An F atom (bonded to 3 Rh of the surface) of the adsorbed product of the step WF6 → WF5* + F* on pristine Rh(111) (coverage 1.01 per nm²) was studied in r2SCAN+rVV10 (remark: the product may have lower forms), where its minimum adsorbate–substrate bond length d(F–Rh) equals 2.21 Å, its F-Rh bond length to surface (max) equals 2.24 Å and its vertical position with respect to the top non-H surface atom prior to adsorption equals 1.6 Å.